First-principles data

| crystal | space group | case | functional | V/N [Å3/atom] |
|---|---|---|---|---|
| Pb6CdSnSe8 | P2/m | under uniaxial strain of -1% in the [100] direction | DFT (PBEsol) | 27 |
| Ga4P2AsSb | P3m1 | -1.5% biaxial strain in the (0001) plane | r2SCAN meta-GGA | 22 |